r2SCAN, with independent particles gives rhombohedral Cu1 Rh3 Y2 in R-3m (gap: HSE06) a thickness for OD 3 at 193 nm of 53 nm, a film n at 193 nm of 1.16 and an imaginary part of the film's refractive index at 193 nm of 2.10.

r2SCAN, with independent particles gives Lu2RhIr in Fm-3m (gap: HSE06) a thickness for OD 3 at 193 nm of 51 nm, a film n at 193 nm of 1.77 and an imaginary part of the film's refractive index at 193 nm of 2.11.

r2SCAN, with independent particles gives triclinic Al3 Ge5 Mo4 in P1 (gap: HSE06) a thickness for OD 3 at 193 nm of 30 nm, a film n at 193 nm of 2.25 and an imaginary part of the film's refractive index at 193 nm of 3.40.

r2SCAN, with independent particles gives monoclinic Ba1 Os3 Re1 Si4 in Cm (gap: HSE06) a thickness for OD 3 at 193 nm of 56 nm, a film n at 193 nm of 1.94 and an imaginary part of the film's refractive index at 193 nm of 1.90.

r2SCAN, with independent particles gives cubic Ir1 Os3 Ta2 Zn2 in Pn-3m (gap: HSE06) a thickness for OD 3 at 193 nm of 40 nm, a film n at 193 nm of 1.52 and an imaginary part of the film's refractive index at 193 nm of 2.70.

r2SCAN, with independent particles gives cubic Bi3 O11 Rh3 in Pn-3 (gap: HSE06) a thickness for OD 3 at 193 nm of 58 nm, a film n at 193 nm of 2.01 and an imaginary part of the film's refractive index at 193 nm of 1.82.

r2SCAN, with independent particles gives orthorhombic Pt1 Sb3 Th1 in Pbcm (gap: HSE06) a thickness for OD 3 at 193 nm of 46 nm, a film n at 193 nm of 1.33 and an imaginary part of the film's refractive index at 193 nm of 2.39.

r2SCAN, with independent particles predicts that Hf18Rh2Bi7 in P-62m (gap: HSE06) has a thickness for OD 3 at 193 nm of 45 nm, a film n at 193 nm of 1.85 and an imaginary part of the film's refractive index at 193 nm of 2.35.

r2SCAN, with independent particles gives 4H-InN (gap: HSE06) a thickness for OD 3 at 193 nm of 94 nm, a film n at 193 nm of 2.14 and an imaginary part of the film's refractive index at 193 nm of 1.12.

r2SCAN, with independent particles predicts that VCoSi in Pnma (gap: own) has a thickness for OD 3 at 193 nm of 57 nm, a film n at 193 nm of 1.84 and an imaginary part of the film's refractive index at 193 nm of 1.88.

r2SCAN with the gap of HSE06, with independent particles predicts that tetragonal Cu1 Fe1 Li1 S4 Sn1 in I-4 (gap: HSE06) has a thickness for OD 3 at 193 nm of 92 nm, a film n at 193 nm of 2.38 and an imaginary part of the film's refractive index at 193 nm of 1.13.

r2SCAN with the gap of HSE06, with independent particles gives hexagonal As6 Ga2 In4 Sr3 in P6_3mc (gap: HSE06) a thickness for OD 3 at 193 nm of 51 nm, a film n at 193 nm of 0.99 and an imaginary part of the film's refractive index at 193 nm of 2.23.